Calculated properties

Within WC, MgLa2FeO6 (C2/m) is found to have a mean density of states in a window of roughly ±0.2 eV centred on EF of 0.531 states/eV per atom, a spin polarisation of the electronic states near the Fermi level of -100 % and a maximum atom-resolved spin moment of 1.633 Bohr magnetons.

PdV2Te6 (C2/m) was studied in DFT-LDA, where its mean density of states in a window of roughly ±0.2 eV centred on EF equals 0.718 states/eV per atom.

Co2Au3In2Bi (Pmm2) was studied in DFT-LDA, where its mean density of states in a window of roughly ±0.2 eV centred on EF equals 0.941 states/eV per atom, its spin polarisation of the electronic states near the Fermi level equals -57.94 % and its maximum atom-resolved spin moment equals 1.439 Bohr magnetons.

SmSF (P4/nmm) was studied in vdW-DF2, where its mean density of states in a window of roughly ±0.2 eV centred on EF equals 1.904 states/eV per atom, its spin polarisation of the electronic states near the Fermi level equals 98.78 % and its maximum atom-resolved spin moment equals 5.077 Bohr magnetons.

Within DFT (PBEsol), WIn2OF5 (I4mm) (at 12 GPa) is found to have a mean density of states in a window of roughly ±0.2 eV centred on EF of 0.565 states/eV per atom.

Sc2AsSb (P4/mmm) was studied in TM, where its mean density of states in a window of roughly ±0.2 eV centred on EF equals 0.138 states/eV per atom and its total energy with respect to the P63/mmc structure equals 61.19 meV/atom.

HfZrCo2Au2Zn2 (P-4m2) was studied in DFT-LDA, where its mean density of states in a window of roughly ±0.2 eV centred on EF equals 0.761 states/eV per atom, its spin polarisation of the electronic states near the Fermi level equals -11.00 % and its maximum atom-resolved spin moment equals 0.432 Bohr magnetons.

Within revTPSS, Ta4Mo3 (I4/mmm) (-2% uniaxial strain along [100]) is found to have a mean density of states in a window of roughly ±0.2 eV centred on EF of 0.774 states/eV per atom, an E_strain of 5.242 meV/atom and a uniaxial stress (tension positive) of -5.508 GPa.

MoMnIrGe (F-43m) was studied in OFR2 (remark: doubtful), where its mean density of states in a window of roughly ±0.2 eV centred on EF equals 0.312 states/eV per atom, its mean Fermi velocity ⟨vF⟩ equals 3.487 10⁵ m/s, its spin polarisation of the electronic states near the Fermi level equals 56.43 % and its maximum atom-resolved spin moment equals 2.743 Bohr magnetons.

Within DFT-LDA, Ta4Nb5 (P-3m1) is found to have a mean density of states in a window of roughly ±0.2 eV centred on EF of 1.391 states/eV per atom.

Sr2Cu2Al (R-3m) (biaxial ε∥ = -1.2%, (0001) plane) was studied in r2SCAN+SOC, where its mean density of states in a window of roughly ±0.2 eV centred on EF equals 0.645 states/eV per atom and its average in-plane stress (tensile positive) equals -1.429 GPa.

ZrNbF6 (Fm-3m) (lattice fixed to that of TiNbF6) was studied in r2SCAN meta-GGA (remark: doubtful: a missing or small moment may come from starting with too little spin, or none), where its mean density of states in a window of roughly ±0.2 eV centred on EF equals 0.949 states/eV per atom.

Rb2KAs (P63/mmc) was studied in DFT (PBEsol), where its mean density of states in a window of roughly ±0.2 eV centred on EF equals 0.587 states/eV per atom.

Within vdW-DF, ZrIr2Au (P4/mmm) (uniaxial strain ∥ [001]: +1%) is found to have a mean density of states in a window of roughly ±0.2 eV centred on EF of 0.777 states/eV per atom and a mean Fermi velocity ⟨vF⟩ of 3.368 10⁵ m/s.

Within r2SCAN meta-GGA, Hf5Co (Cmmm) is found to have a mean density of states in a window of roughly ±0.2 eV centred on EF of 1.204 states/eV per atom.

Within r2SCAN+rVV10, MoSTe (P3m1) is found to have a mean density of states in a window of roughly ±0.2 eV centred on EF of 0.350 states/eV per atom.

Within r2SCAN meta-GGA, Ti6NO (R-3) is found to have a mean density of states in a window of roughly ±0.2 eV centred on EF of 0.530 states/eV per atom.

HfZrTaTe6 (R3) was studied in DFT (PBEsol), where its mean density of states in a window of roughly ±0.2 eV centred on EF equals 0.538 states/eV per atom.

BaIrGeO6 (P312) (biaxial ε∥ = +1%, (0001) plane) was studied in N12, where its mean density of states in a window of roughly ±0.2 eV centred on EF equals 0.445 states/eV per atom, its spin polarisation of the electronic states near the Fermi level equals 44.47 %, its maximum atom-resolved spin moment equals 1.237 Bohr magnetons, its E_strain equals 2.031 meV/atom and its average in-plane stress (tensile positive) equals 2.539 GPa.

Nb3CoBi (P21/m) was studied in r2SCAN meta-GGA, where its mean density of states in a window of roughly ±0.2 eV centred on EF equals 0.673 states/eV per atom.

Within DFT (PBEsol), CrTi2HfN4 (R3m) is found to have a mean density of states in a window of roughly ±0.2 eV centred on EF of 0.331 states/eV per atom, a spin polarisation of the electronic states near the Fermi level of -21.68 % and a maximum atom-resolved spin moment of 2.109 Bohr magnetons.

Within r2SCAN meta-GGA, Mo3GeSi5 (I4mm) (+2% biaxial strain in the (110) plane, other dimensions held) is found to have a mean density of states in a window of roughly ±0.2 eV centred on EF of 0.079 states/eV per atom, an E_strain of 17.93 meV/atom and an average in-plane stress (tensile positive) of 10.04 GPa.

Within HSE06 hybrid DFT, TiPdGe (P-62m) (uniaxial strain ∥ [1-100]: -1%) is found to have a mean density of states in a window of roughly ±0.2 eV centred on EF of 0.228 states/eV per atom, an E_strain of 0.931 meV/atom and a uniaxial stress (tension positive) of -1.816 GPa.

Cu2AuAl (P4/mmm) was studied in DFT (PBEsol), where its mean density of states in a window of roughly ±0.2 eV centred on EF equals 0.320 states/eV per atom, its mean Fermi velocity ⟨vF⟩ equals 9.307 10⁵ m/s, its elastic tensor component C11 equals 143.4 GPa, its elastic tensor component C12 equals 150.9 GPa, its elastic tensor component C13 equals 147.7 GPa and its elastic tensor component C33 equals 200.1 GPa.